DFT results

CrGeRh2 (I4/mmm) by r²SCAN => mean interband ε2 from 800 to 2500 nm 24
AsBaPd2 (I4_1/amd) by r²SCAN+rVV10 => mean interband ε2 from 800 to 2500 nm 13
AlCScZr2 (P4/mmm) by r²SCAN => mean interband ε2 from 800 to 2500 nm 6.9
IrMgSn4 (I4/mcm) by r²SCAN => mean interband ε2 from 800 to 2500 nm 37
TaTe4W (Pmn2_1) by r²SCAN+rVV10 => mean interband ε2 from 800 to 2500 nm 16
dichromium nitride (Cr2N) (I4_1/amd) by r²SCAN => mean interband ε2 from 800 to 2500 nm 18
LaMgMnSi2 (I-4m2) by r²SCAN => mean interband ε2 from 800 to 2500 nm 25
Y4CuSe3 (I4/mmm) by r²SCAN => mean interband ε2 from 800 to 2500 nm 19
Ca2Cu4Ge4Y (Immm) by r²SCAN => mean interband ε2 from 800 to 2500 nm 24
Al7Ba2Cd (P-4m2) by r²SCAN => mean interband ε2 from 800 to 2500 nm 30
Mn2NiZn (P4mm) by r²SCAN => mean interband ε2 from 800 to 2500 nm 26
AuSiY2 (Amm2) by r²SCAN => mean interband ε2 from 800 to 2500 nm 22
ordered Ta0.25Nb0.75Mn (P4/mmm) by r²SCAN => mean interband ε2 from 800 to 2500 nm 15
TiNiSi-type LaPdSn by r²SCAN => mean interband ε2 from 800 to 2500 nm 22
Al4Fe3Zn (P4/mmm) by r²SCAN => mean interband ε2 from 800 to 2500 nm 32
Al8Ir2Si (C2/m) by r²SCAN => mean interband ε2 from 800 to 2500 nm 22